DFT results

Q: What does WC give for TiPt2Al [P4/mmm] (-2% biaxial strain in the (001) plane)?
A: The mean density of states in a window of roughly ±0.2 eV centred on EF is 0.565 states/eV per atom and the avg. Fermi velocity vF is 4.136 10⁵ m/s.

Q: What does GGA-PBEsol give for Pt4Se [P-421c]?
A: The E_form is 0.14 eV/atom.

Task: estimate the GGA-PBEsol result for Fe3Co2Ni7 [C2] ((001) in-plane biaxial strain of -1%).
Answer: a 8.422 Å, b lattice parameter 4.896 Å, cell length c 6.068 Å, mass density 9.243 g/cm3, nearest-neighbor distance averaged over all atoms 2.428 Å and distance from nickel to the closest atom in its first coordination shell 2.428 Å

Task: estimate the rMS-RPBEl result for RuAgPtNiAl4 [Pmmm] (remark: doubtful: it includes the strain energy of another functional's geometry).
Answer: E_form -0.67 eV/atom